| Crystal | Symmetry | Functional | Hole conductivity effective mass (directional harmonic mean) [m₀] |
|---|---|---|---|
| BiScSe2Te | R3m | LDA | 0.399 |